Computed values

compound  space group  case  method  remark  result
LiTiO(PO4)  Pnma  holes  HSE06+SOC  -  Seebeck coefficient S at T = 900 K and doping concentration 1e+18 cm⁻³ 794 μV K⁻¹; Seebeck coefficient S at T = 900 K and doping concentration 1e+19 cm⁻³ 595 μV K⁻¹; Seebeck coefficient S at T = 900 K and doping concentration 1e+20 cm⁻³ 397 μV K⁻¹; Seebeck coefficient S at T = 900 K and doping concentration 1e+21 cm⁻³ 200 μV K⁻¹
orthorhombic ScPtP  No. 62  electron carriers  r2SCAN+SOC  The undoped crystal's own electrons and holes change the coefficient by 10 μV/K or more up to 10²⁰ per cm³ at 300 K, up to 10²⁰ at 600 K and up to 10²¹ at 900 K, and the second set's often at heavier doping and lower temperature too. Those values hang on the overlap, and on giving electrons and holes the same relaxation time. r2SCAN can close a real gap. HSE06 gives these bands no gap  Seebeck coefficient S at T = 900 K and doping concentration 1e+18 cm⁻³ -15 μV K⁻¹; Seebeck coefficient S at T = 900 K and doping concentration 1e+19 cm⁻³ -16 μV K⁻¹; Seebeck coefficient S at T = 900 K and doping concentration 1e+20 cm⁻³ -27 μV K⁻¹; Seebeck coefficient S at T = 900 K and doping concentration 1e+21 cm⁻³ -70 μV K⁻¹
monoclinic Ba$_{2}$GeO$_{2}$S$_{2}$  No. 11  valence-band holes  HSE06+SOC  -  Seebeck coefficient S at T = 900 K and doping concentration 1e+18 cm⁻³ 714 μV K⁻¹; Seebeck coefficient S at T = 900 K and doping concentration 1e+19 cm⁻³ 516 μV K⁻¹; Seebeck coefficient S at T = 900 K and doping concentration 1e+20 cm⁻³ 317 μV K⁻¹; Seebeck coefficient S at T = 900 K and doping concentration 1e+21 cm⁻³ 120 μV K⁻¹
Hf2Pt2GaSb  I-42d  holes  HSE06+SOC  -  Seebeck coefficient S at T = 900 K and doping concentration 1e+18 cm⁻³ 656 μV K⁻¹; Seebeck coefficient S at T = 900 K and doping concentration 1e+19 cm⁻³ 476 μV K⁻¹; Seebeck coefficient S at T = 900 K and doping concentration 1e+20 cm⁻³ 281 μV K⁻¹; Seebeck coefficient S at T = 900 K and doping concentration 1e+21 cm⁻³ 110 μV K⁻¹
monoclinic Ca$_{3}$MoO$_{6}$  No. 14  electron carriers  HSE06+SOC  -  Seebeck coefficient S at T = 900 K and doping concentration 1e+18 cm⁻³ -768 μV K⁻¹; Seebeck coefficient S at T = 900 K and doping concentration 1e+19 cm⁻³ -570 μV K⁻¹; Seebeck coefficient S at T = 900 K and doping concentration 1e+20 cm⁻³ -373 μV K⁻¹; Seebeck coefficient S at T = 900 K and doping concentration 1e+21 cm⁻³ -187 μV K⁻¹
monoclinic HgCd$_{2}$S$_{3}$  No. 9  valence-band holes  HSE06+SOC  -  Seebeck coefficient S at T = 900 K and doping concentration 1e+18 cm⁻³ 722 μV K⁻¹; Seebeck coefficient S at T = 900 K and doping concentration 1e+19 cm⁻³ 524 μV K⁻¹; Seebeck coefficient S at T = 900 K and doping concentration 1e+20 cm⁻³ 328 μV K⁻¹; Seebeck coefficient S at T = 900 K and doping concentration 1e+21 cm⁻³ 144 μV K⁻¹
C2H18N8O8P2  P-1  holes  r2SCAN+SOC  -  Seebeck coefficient S at T = 900 K and doping concentration 1e+18 cm⁻³ 748 μV K⁻¹; Seebeck coefficient S at T = 900 K and doping concentration 1e+19 cm⁻³ 550 μV K⁻¹; Seebeck coefficient S at T = 900 K and doping concentration 1e+20 cm⁻³ 351 μV K⁻¹; Seebeck coefficient S at T = 900 K and doping concentration 1e+21 cm⁻³ 148 μV K⁻¹
rhombohedral potassium hexafluoroarsenate(V)  No. 148  valence-band holes  HSE06+SOC  The holes are so heavy that they may hop rather than move in bands, which the calculation assumes  Seebeck coefficient S at T = 900 K and doping concentration 1e+18 cm⁻³ 916 μV K⁻¹; Seebeck coefficient S at T = 900 K and doping concentration 1e+19 cm⁻³ 718 μV K⁻¹; Seebeck coefficient S at T = 900 K and doping concentration 1e+20 cm⁻³ 520 μV K⁻¹; Seebeck coefficient S at T = 900 K and doping concentration 1e+21 cm⁻³ 322 μV K⁻¹
rhombohedral ZnScGaO$_{4}$  No. 160  valence-band holes  r2SCAN+SOC  -  Seebeck coefficient S at T = 900 K and doping concentration 1e+18 cm⁻³ 791 μV K⁻¹; Seebeck coefficient S at T = 900 K and doping concentration 1e+19 cm⁻³ 593 μV K⁻¹; Seebeck coefficient S at T = 900 K and doping concentration 1e+20 cm⁻³ 395 μV K⁻¹; Seebeck coefficient S at T = 900 K and doping concentration 1e+21 cm⁻³ 201 μV K⁻¹
YBiO4  P2/c  electrons  HSE06+SOC  -  Seebeck coefficient S at T = 900 K and doping concentration 1e+18 cm⁻³ -531 μV K⁻¹; Seebeck coefficient S at T = 900 K and doping concentration 1e+19 cm⁻³ -335 μV K⁻¹; Seebeck coefficient S at T = 900 K and doping concentration 1e+20 cm⁻³ -155 μV K⁻¹
triclinic dinitrogen tetraoxide  No. 2  electron carriers  r2SCAN+SOC  -  Seebeck coefficient S at T = 900 K and doping concentration 1e+18 cm⁻³ -808 μV K⁻¹; Seebeck coefficient S at T = 900 K and doping concentration 1e+19 cm⁻³ -610 μV K⁻¹; Seebeck coefficient S at T = 900 K and doping concentration 1e+20 cm⁻³ -411 μV K⁻¹; Seebeck coefficient S at T = 900 K and doping concentration 1e+21 cm⁻³ -215 μV K⁻¹
Cu2SnS3  Cmc21  holes  r2SCAN+SOC  The undoped crystal's own electrons and holes change the coefficient by 10 μV/K or more up to 10¹⁹ per cm³ at 300 K, up to 10²⁰ at 600 K and up to 10²⁰ at 900 K, and the second set's often at heavier doping and lower temperature too. Those values, of which some even have their sign reversed, hang on the gap, and on giving electrons and holes the same relaxation time. r2SCAN usually makes a gap too narrow. HSE06 gives these bands a gap of 0.70 eV  Seebeck coefficient S at T = 900 K and doping concentration 1e+18 cm⁻³ -62 μV K⁻¹; Seebeck coefficient S at T = 900 K and doping concentration 1e+19 cm⁻³ -44 μV K⁻¹; Seebeck coefficient S at T = 900 K and doping concentration 1e+20 cm⁻³ 131 μV K⁻¹; Seebeck coefficient S at T = 900 K and doping concentration 1e+21 cm⁻³ 174 μV K⁻¹
K2Ba3Cu2Sb2S10  C2/m  holes  r2SCAN+SOC  The undoped crystal's own electrons and holes change the coefficient by 10 μV/K or more up to 10¹⁸ per cm³ at 900 K, and the second set's often at heavier doping and lower temperature too. Those values hang on the gap, and on giving electrons and holes the same relaxation time. r2SCAN usually makes a gap too narrow. HSE06 gives these bands a gap of 2.23 eV  Seebeck coefficient S at T = 900 K and doping concentration 1e+18 cm⁻³ 718 μV K⁻¹; Seebeck coefficient S at T = 900 K and doping concentration 1e+19 cm⁻³ 540 μV K⁻¹; Seebeck coefficient S at T = 900 K and doping concentration 1e+20 cm⁻³ 342 μV K⁻¹; Seebeck coefficient S at T = 900 K and doping concentration 1e+21 cm⁻³ 144 μV K⁻¹
trigonal Nb$_{3}$TeI$_{7}$  No. 156  electron carriers  r2SCAN+SOC  The undoped crystal's own electrons and holes change the coefficient by 10 μV/K or more up to 10¹⁸ per cm³ at 600 K and up to 10¹⁹ at 900 K, and the second set's often at heavier doping and lower temperature too. Those values hang on the gap, and on giving electrons and holes the same relaxation time. r2SCAN usually makes a gap too narrow. HSE06 gives these bands a gap of 1.08 eV  Seebeck coefficient S at T = 900 K and doping concentration 1e+18 cm⁻³ -244 μV K⁻¹; Seebeck coefficient S at T = 900 K and doping concentration 1e+19 cm⁻³ -292 μV K⁻¹; Seebeck coefficient S at T = 900 K and doping concentration 1e+20 cm⁻³ -284 μV K⁻¹; Seebeck coefficient S at T = 900 K and doping concentration 1e+21 cm⁻³ -98 μV K⁻¹
tetragonal BST 50/50  No. 107  valence-band holes  HSE06+SOC  -  Seebeck coefficient S at T = 900 K and doping concentration 1e+18 cm⁻³ 789 μV K⁻¹; Seebeck coefficient S at T = 900 K and doping concentration 1e+19 cm⁻³ 591 μV K⁻¹; Seebeck coefficient S at T = 900 K and doping concentration 1e+20 cm⁻³ 394 μV K⁻¹; Seebeck coefficient S at T = 900 K and doping concentration 1e+21 cm⁻³ 211 μV K⁻¹
orthorhombic NaLiY$_{2}$F$_{8}$  No. 63  valence-band holes  HSE06+SOC  -  Seebeck coefficient S at T = 900 K and doping concentration 1e+18 cm⁻³ 869 μV K⁻¹; Seebeck coefficient S at T = 900 K and doping concentration 1e+19 cm⁻³ 671 μV K⁻¹; Seebeck coefficient S at T = 900 K and doping concentration 1e+20 cm⁻³ 473 μV K⁻¹; Seebeck coefficient S at T = 900 K and doping concentration 1e+21 cm⁻³ 278 μV K⁻¹
tetragonal ZnHfN$_{2}$  No. 122  electron carriers  r2SCAN+SOC  -  Seebeck coefficient S at T = 900 K and doping concentration 1e+18 cm⁻³ -586 μV K⁻¹; Seebeck coefficient S at T = 900 K and doping concentration 1e+19 cm⁻³ -389 μV K⁻¹; Seebeck coefficient S at T = 900 K and doping concentration 1e+20 cm⁻³ -203 μV K⁻¹; Seebeck coefficient S at T = 900 K and doping concentration 1e+21 cm⁻³ -80 μV K⁻¹
rhombohedral Zn$_{5}$Se$_{4}$S  No. 160  valence-band holes  HSE06+SOC  -  Seebeck coefficient S at T = 900 K and doping concentration 1e+18 cm⁻³ 632 μV K⁻¹; Seebeck coefficient S at T = 900 K and doping concentration 1e+19 cm⁻³ 435 μV K⁻¹; Seebeck coefficient S at T = 900 K and doping concentration 1e+20 cm⁻³ 251 μV K⁻¹; Seebeck coefficient S at T = 900 K and doping concentration 1e+21 cm⁻³ 119 μV K⁻¹
monoclinic CaMg$_{3}$Si$_{4}$O$_{12}$  No. 5  electron carriers  HSE06+SOC  -  Seebeck coefficient S at T = 900 K and doping concentration 1e+18 cm⁻³ -537 μV K⁻¹; Seebeck coefficient S at T = 900 K and doping concentration 1e+19 cm⁻³ -340 μV K⁻¹; Seebeck coefficient S at T = 900 K and doping concentration 1e+20 cm⁻³ -158 μV K⁻¹
orthorhombic Zn$_{2}$PdO$_{4}$  No. 74  valence-band holes  HSE06+SOC  -  Seebeck coefficient S at T = 900 K and doping concentration 1e+18 cm⁻³ 723 μV K⁻¹; Seebeck coefficient S at T = 900 K and doping concentration 1e+19 cm⁻³ 526 μV K⁻¹; Seebeck coefficient S at T = 900 K and doping concentration 1e+20 cm⁻³ 330 μV K⁻¹; Seebeck coefficient S at T = 900 K and doping concentration 1e+21 cm⁻³ 154 μV K⁻¹
triclinic Sb$_{8}$Se$_{9}$S$_{3}$  No. 2  electron carriers  r2SCAN+SOC  The undoped crystal's own electrons and holes change the coefficient by 10 μV/K or more up to 10¹⁸ per cm³ at 900 K, and the second set's often at heavier doping and lower temperature too. Those values hang on the gap, and on giving electrons and holes the same relaxation time. r2SCAN usually makes a gap too narrow. In the DFT code and without spin-orbit coupling, HSE06 gives these bands a gap of 1.48 eV  Seebeck coefficient S at T = 900 K and doping concentration 1e+18 cm⁻³ -599 μV K⁻¹; Seebeck coefficient S at T = 900 K and doping concentration 1e+19 cm⁻³ -428 μV K⁻¹; Seebeck coefficient S at T = 900 K and doping concentration 1e+20 cm⁻³ -234 μV K⁻¹; Seebeck coefficient S at T = 900 K and doping concentration 1e+21 cm⁻³ -67 μV K⁻¹
B20 PtAl  -  valence-band holes  r2SCAN+SOC  The undoped crystal's own electrons and holes change the coefficient by 10 μV/K or more up to 10²¹ per cm³ at 300 K, up to 10²¹ at 600 K and up to 10²¹ at 900 K, and the second set's often at heavier doping and lower temperature too. Those values hang on the overlap, and on giving electrons and holes the same relaxation time. HSE06 gives these bands no gap  Seebeck coefficient S at T = 900 K and doping concentration 1e+18 cm⁻³ 40 μV K⁻¹; Seebeck coefficient S at T = 900 K and doping concentration 1e+19 cm⁻³ 40 μV K⁻¹; Seebeck coefficient S at T = 900 K and doping concentration 1e+20 cm⁻³ 42 μV K⁻¹; Seebeck coefficient S at T = 900 K and doping concentration 1e+21 cm⁻³ 52 μV K⁻¹
rhombohedral SrHf(BO$_{3}$)$_{2}$  No. 148  valence-band holes  r2SCAN+SOC  -  Seebeck coefficient S at T = 900 K and doping concentration 1e+18 cm⁻³ 821 μV K⁻¹; Seebeck coefficient S at T = 900 K and doping concentration 1e+19 cm⁻³ 623 μV K⁻¹; Seebeck coefficient S at T = 900 K and doping concentration 1e+20 cm⁻³ 425 μV K⁻¹; Seebeck coefficient S at T = 900 K and doping concentration 1e+21 cm⁻³ 228 μV K⁻¹
mixed-valence perovskite CsAuCl$_{3}$  -  valence-band holes  r2SCAN+SOC  The undoped crystal's own electrons and holes change the coefficient by 10 μV/K or more up to 10¹⁸ per cm³ at 600 K and up to 10¹⁹ at 900 K, and the second set's often at heavier doping and lower temperature too. Those values, of which some even have their sign reversed, hang on the gap, and on giving electrons and holes the same relaxation time. r2SCAN usually makes a gap too narrow. HSE06 gives these bands a gap of 0.94 eV  Seebeck coefficient S at T = 900 K and doping concentration 1e+18 cm⁻³ -8 μV K⁻¹; Seebeck coefficient S at T = 900 K and doping concentration 1e+19 cm⁻³ 214 μV K⁻¹; Seebeck coefficient S at T = 900 K and doping concentration 1e+20 cm⁻³ 250 μV K⁻¹; Seebeck coefficient S at T = 900 K and doping concentration 1e+21 cm⁻³ 87 μV K⁻¹